DFT results

Compound  Space group  Functional  Atomic volume [A^3/atom]
HfTi$_4$MoN$_6$  P4/mmm, tetragonal  DFT-PBEsol  9.8